DFT results

the coherent interface of W(001) with TiN(001), matched at 1:1 surface cells, rotated by 0°, TiN strained by 5.9% and 5.9%; DFT-PBEsol (remark: not checked against measurements; an idealized interface; the partner is strained, as a thick film wouldn't be; a lower structure may exist); W_sep for cleavage within the W, interfacial W layer left on the interface: 8.47 J/m²